Computed values

Calculations on an O atom (bonded to 2 Si at 1.58 to 1.69 Å with an angle of 145°; 2.2 Å from the defect's centre; 0.9 Å into the amorphous SiO2 from the interface at the C face (000-1) of 4H-SiC) at interstitial H (charge -1; 0.2 Å into the amorphous SiO2 from the interface at the C face (000-1) of 4H-SiC) in a stack of nitrided SiO2 on the 4H-SiC{0001} faces with r2SCAN ΔSCF on HSE06 geometries (remark: atoms' shifts narrowly missed their lab check; one small model of the interface; atoms move off their sites) yield an O 1s core-level shift with respect to the mean binding energy in the interior of a-SiO2 without the defect of -1.85 eV. With r2SCAN+rVV10, we obtain for tetragonal P42/nmc Hf0.5Zr0.5O2 with Sc and W substituting 12.5% and 6.25% of the cations, respectively (fully relaxed Hf13Zr13Sc4W2O64 supercell, one special quasi-random structure) (remark: the tetragonal cell is distorted, and is tetragonal only on average) an effective coordination number (ECN) of W of 5.2, a mean bond distance of W to its bonded neighbours of 1.880 Å, an effective coordination number (ECN) of O of 3.1 and a mean bond distance of O to its bonded neighbours of 2.102 Å. With r2SCAN+rVV10, we obtain for the band of the rock of CH3 bonded to O (4 modes per cell) at the reacting site after the step N-H* + SiPh(OMe)3 → N-SiPh(OMe)2* + MeOH on β-Si3N4(0001) with 6.0 NH2 and 6.0 NH per nm² (1.5 nm² cell) (remark: such values missed their lab check in r2SCAN+rVV10; the product may have lower forms) an ω_harm (lowest mode of the band) of 1172 cm⁻¹ and a max. harmonic freq. in the band of 1199 cm⁻¹. Calculations on gaseous MgC18H40N2Si2 in the saturated vapor over solid Mg2(C9H20NSi)4 (C9H20NSi has SMILES C[Si](C)(C)[N-]C1CCCCC1) (molecular crystal in the P-1 structure, primitive cell of 1 formula unit) with r2SCAN-D4//rev-vdW-DF2 (remark: the same calculation in rev-vdW-DF2 missed its lab check on differences between like compounds; melting and decomposition are ignored; this method overstates metal-organics' vapor pressures, on average over tenfold; a very soft mode may overstate the entropy and pressure) yield a mole fraction in the saturated vapor at a total pressure of 1 Torr of 0.68. Calculations on an O atom (neighbours Ga at 1.86 Å (which has 4 O), Ga at 1.98 Å (5 O), Ga at 2.00 Å (4 O), Ga at 2.14 Å (4 O); 3.1 Å from the defect) at an O vacancy (charge +1; the missing O was bonded to 2 Ga and 1 Zn; nearest metals Ga at 1.7 Å, Zn at 2.3 Å, Ga at 3.1 Å, Ga at 3.3 Å and Ga at 3.4 Å) in amorphous Ga-Zn oxide (Ga:Zn = 2:1) with r2SCAN (remark: not checked against measurements; a learned potential made the glass; it may ionize in a larger cell; this form is never the stable one in HSE06) yield an oxygen-17 isotropic hyperfine coupling (HFC) of -69.7 MHz, a smallest-magnitude principal value of the ¹⁷O hyperfine tensor of -61.2 MHz, a ¹⁷O HFC tensor principal value of intermediate magnitude of -61.4 MHz and an oxygen-17 principal hyperfine parameter A of largest magnitude of -86.5 MHz. With r2SCAN+rVV10, we obtain for the band of the rock of CH3 bonded to N (mixed with the wag of CH2 bonded to two Mo and N; 2 modes per cell) at the reacting site after the step NMe2* → MeN=CH2* + H* (earlier: NMe2 is adsorbed alone) on clean Mo(110) surface (simulation cell of 1.1 nm²) (remark: the product may have lower forms) a relative contribution of the named vibration to the band of 61 %. With rev-vdW-DF2, we obtain for AlH(CH3)2* dissociation to AlH(CH3)* and CH3* on Al–Co-terminated CoAl(110) with an adlayer of 14.3 Al atoms nm⁻² (A = 0.91 nm²) a d(Al–C) at the transition state for the bond being cleaved of 2.65 Å, a magnitude of the imaginary frequency at the transition state in the rigid-slab approximation of 67 cm⁻¹ and a ZPVE correction to the forward barrier height of -0.01 eV. Calculations on the band of the scissor of CH2 bonded to C and Zn (one mode per cell) at the reacting site after the step O-H* + ZnEt2 → O-ZnEt* + C2H6 on amorphous InGaZnO4 with 6.9 OH per nm² (1.2 nm² cell) with PBEsol (remark: not checked against measurements; one small patch, and a learned potential made the glass; the product may have lower forms) yield an I_IR per cell (E ⊥ surface) of 0.7 km/mol.